Calculated properties

With r2SCAN+rVV10//rev-vdW-DF2, we obtain for the reaction RuO4(g) + 4 HCHO(g) → Ru(s) + 4 CO2(g) + 4 H2(g) (remark: this method missed its lab check, putting depositions too far uphill) a ΔEel for the reaction of -8.33 eV, a ΔrG at 200 °C, pi = 1 bar for every gas of -10.12 eV, a ΔrG at 300 °C, pi = 1 bar for every gas of -10.41 eV and a ΔrG at 400 °C, pi = 1 bar for every gas of -10.71 eV.
Calculations on the reaction Co(EtCp)2(g) + 2 SiH2I2(g) → CoSi2(s) + 2 cyclo[C(CHCH3)CHCHCHCH](g) + H2(g) + 4 HI(g) with optB88-vdW//rev-vdW-DF2 (remark: this method missed its lab check, putting depositions too far uphill) yield a ΔEel for the reaction of 3.20 eV, a ΔrG at 200 °C, pi = 1 bar for every gas of 0.22 eV, a ΔrG at 300 °C, pi = 1 bar for every gas of -0.30 eV and a ΔrG at 400 °C, pi = 1 bar for every gas of -0.83 eV.
Calculations on the reaction 1/2 [NiCl2]2(g) + Si3H8(g) → NiSi2(s) + SiCl2(g) + 4 H2(g) with optB88-vdW//rev-vdW-DF2 (remark: this method missed its lab check, putting depositions too far uphill) yield a ΔEel for the reaction of -2.31 eV, a ΔrG at 200 °C, pi = 1 bar for every gas of -4.10 eV, a ΔrG at 300 °C, pi = 1 bar for every gas of -4.43 eV and a ΔrG at 400 °C, pi = 1 bar for every gas of -4.76 eV.
Calculations on the reaction 1/2 NiSi(s) + Si2Cl6(g) → 1/2 NiSi2(s) + 3/2 SiCl4(g) with r2SCAN+rVV10//rev-vdW-DF2 (remark: not checked against measurements) yield a ΔEel for the reaction of -0.21 eV, a ΔrG at 200 °C, pi = 1 bar for every gas of -0.48 eV, a ΔrG at 300 °C, pi = 1 bar for every gas of -0.53 eV and a ΔrG at 400 °C, pi = 1 bar for every gas of -0.57 eV.